First-principles data

When La2PdSn2 in No. 12 is calculated with r2SCAN, the electrons per atom (filled shells, Sn 5s) is 1.3, the band centre from the Fermi level (filled shells, Sn 5s) is -7.48 eV, the electrons per atom (filled shells, Sn 5p) is 2.9 and the band centre from the Fermi level (filled shells, Sn 5p) is -2.12 eV.
When Ba3Lu2O5S in No. 123 is calculated with r2SCAN, the volume is 19 Å³ per atom.
When Zr7Rh3 in No. 186 is calculated with r2SCAN, the shear modulus is 32.6 GPa, the Young's modulus is 89.3 GPa, the Poisson ratio is 0.37, the density is 7.54 g/cm³, the hydrostatic bulk modulus is 113 GPa and the universal anisotropy index is 0.07.
We ran r2SCAN on Ca2BiGaO6 in No. 14 and found that its electrons per atom (filled shells, Ga 4p) is 0.7, its band centre from the valence band top (filled shells, Ga 4p) is -3.13 eV, its electrons per atom (filled shells, O 2p) is 5.1 and its band centre from the valence band top (filled shells, O 2p) is -1.47 eV.
We ran r2SCAN on Ti6Nb5Au in Immm and found that its mean Bader charge (Ti) is 0.89 e, its mean Bader charge (Nb) is -0.65 e and its mean Bader charge (Au) is -2.05 e.
We ran r2SCAN on Y3Mg2AgAu2In in No. 38 and found that its states at the Fermi level per eV per atom of its element (Y 4d) is 1.05, its states at the Fermi level per eV per atom of its element (Ag 4d) is 0.036, its states at the Fermi level per eV per atom of its element (Au 5d) is 0.062, its states at the Fermi level per eV per atom of its element (In 5s) is 0.040 and its states at the Fermi level per eV per atom of its element (In 5p) is 0.59.
We ran r2SCAN on YSc2Ag in No. 71 and found that its permittivity at 633 nm (ε1) is -0.69 and its permittivity at 633 nm (ε2) is 15.
When Cs2KLuI6 in Fm-3m is calculated with r2SCAN+rVV10, the mean electron mass is 1.10 electron masses.
When LaPdIn4Ga2 in P4/mmm is calculated with r2SCAN, the shear modulus is 32.4 GPa, the Young's modulus is 84.8 GPa, the Poisson ratio is 0.31, the density is 7.69 g/cm³, the hydrostatic bulk modulus is 73.8 GPa and the universal anisotropy index is 0.19.
We ran r2SCAN on La2NiZrS5 in No. 36 and found that its elastic constant (C44) is 32.0 GPa, its elastic constant (C55) is 55.0 GPa and its elastic constant (C66) is 44.2 GPa.
We ran r2SCAN+rVV10 on ZrSnS4 in No. 12 and found that its hole density of states mass is 2.5 m_e, its effective density of valence states at 300 K is 9.9e+19 per cm³ and its distance to the next valence band is 0.12 eV.
We ran r2SCAN on CaF2 in Pnma and found that its mean Bader basin volume (Ca) is 11.1 Å³ and its mean Bader basin volume (F) is 12.9 Å³.